Calculated properties

r2SCAN+rVV10 gives P-3m1 SrZn2P2(0001) on Fm-3m Li2O(111) a work of separation of 0.67 J m⁻², a closest atomic contact across the interface of 2.05 Å and an interface dipole potential of 2.64 eV.
r2SCAN with HSE06 band edges gives BaSi6/SiGe(100) an electron injection barrier of 0.98 eV and a hole injection barrier of 0.05 eV.